DFT results

* MoSeTe (space group P-3m1, No. 164), ultrathin sheet, 4-layer stack: HSE06@PBE electron affinity (EA) 3.4 eV
* InNbP2Br2 (space group Pm), sheet, 1 layer: HSE06@PBE electron affinity (EA) 5.2 eV
* ordered InSe0.5S0.5 (space group R3m, No. 160), ultrathin sheet, 4-layer stack: rVV10 (remark: doubtful) electron affinity (EA) 5.1 eV
* AsSbSeTe2 (space group R3m, No. 160), ultrathin sheet, 1L: PW91 (remark: doubtful) electron affinity (EA) 4.0 eV
* WSeTe (space group P63mc, No. 186), ultrathin sheet, 3-layer stack: LDA (remark: doubtful) electron affinity (EA) 5.3 eV
* w-InN, (11-20)-oriented surface, 9.0 Å thin film: PBE electron affinity (EA) 4.9 eV; vs experiment: InN (P63mc): electron affinity = 5.7 eV
* antifluorite Li2S, (111)-oriented surface, 6.6 Å thin film: LDA electron affinity (EA) 1.4 eV
* InGa4As4Sb (space group R3m, No. 160), (11-20)-oriented surface, 4.1 Å thin film: PBE+D3(BJ) electron affinity (EA) 3.5 eV